DFT results

We ran SevenNet-0 (machine-learned potential) on alpha-strontium disilicide (ε$_{biax}$ = +2.25% in the (001) plane, all other strains zero) and found that its strain energy is 7.588 meV/atom and its mean biaxial stress (tension positive) is 2.199 GPa.